GeSi$_{2}$ [P3m1]; GGA-PBEsol; a-axis lattice constant: 3.903 angstrom; lattice parameter c: 9.548 angstrom; density: 3.396 g cm⁻³; average nearest-neighbor distance: 2.378 angstrom; smallest first-neighbour distance of germanium: 2.395 angstrom; d$_{max}$ from Ge to its first coordination shell: 2.411 angstrom
SnSi6Ge7 [R3], +1.6% biaxial strain in the (0001) plane; GGA-PBEsol; a-axis lattice constant: 10.70 angstrom; lattice parameter c: 9.685 angstrom; density: 4.130 g cm⁻³; average nearest-neighbor distance: 2.429 angstrom; smallest first-neighbour distance of germanium: 2.408 angstrom; d$_{max}$ from Ge to its first coordination shell: 2.630 angstrom
Hf2NbN3 [P-3m1]; GGA-PBEsol; a-axis lattice constant: 3.158 angstrom; lattice parameter c: 7.698 angstrom; density: 12.29 g cm⁻³; average nearest-neighbor distance: 2.216 angstrom
GeSSe [P3m1]; rev-vdW-DF2; a-axis lattice constant: 3.528 angstrom; lattice parameter c: 5.946 angstrom; density: 4.758 g cm⁻³; average nearest-neighbor distance: 2.494 angstrom; vs measured: GeSSe (β): density = 3.6 g/cm³ (after shock compression)
PbSnSTe [Pmmn], +2.4% uniaxial strain along [001]; GGA-PBE; a-axis lattice constant: 4.308 angstrom; unit-cell edge length b: 6.244 angstrom; lattice parameter c: 8.983 angstrom; density: 6.673 g cm⁻³; average nearest-neighbor distance: 2.995 angstrom; smallest first-neighbour distance of sulfur: 2.860 angstrom
CsPbCl$_{2}$Br [P4/mmm]; GGA-PBE; a-axis lattice constant: 5.735 angstrom; lattice parameter c: 6.033 angstrom; density: 4.109 g cm⁻³; average nearest-neighbor distance: 3.135 angstrom; smallest first-neighbour distance of cesium: 4.055 angstrom; d$_{max}$ from Cs to its first coordination shell: 4.162 angstrom
PbCdSSe [P-6m2], at 6 GPa; PBE+D3(BJ); a-axis lattice constant: 4.584 angstrom; lattice parameter c: 12.09 angstrom; density: 6.498 g cm⁻³; average nearest-neighbor distance: 2.619 angstrom; smallest first-neighbour distance of sulfur: 2.587 angstrom; d$_{max}$ from S to its first coordination shell: 2.651 angstrom
ordered W$_{0.5}$Mo$_{0.5}$STe [P-6m2]; PBE+D3(BJ); a-axis lattice constant: 3.308 angstrom; lattice parameter c: 12.98 angstrom; density: 8.087 g cm⁻³; average nearest-neighbor distance: 2.567 angstrom